Simulation summary

Crystal; Symmetry; Case; Theory; Remark; Isotropic ²⁷Al hyperfine coupling a [MHz]; Axial ²⁷Al hyperfine coupling b (A∥ = a + 2b) [MHz]
alpha-Al2O3; R-3c; Mg on Al's site next to Y on Al's site, charge 0, spin 1/2, about C1 symmetry, nucleus: Al with 6 O at 1.80 to 1.99 Å, 1.97 Å from the atom with the most spin; HSE06; the isotropic part lacks core polarization; -15.7; -0.53
wurtzite AlN; P63mc; Si on Al's site next to a vacancy of Al, charge 0, spin 1, about C1 symmetry, nucleus: Al with 4 N at 1.87 to 1.89 Å, 1.89 Å from the atom with the most spin; PBEsol on HSE06 geometries; the isotropic part lacks core polarization; -10.1; 0.61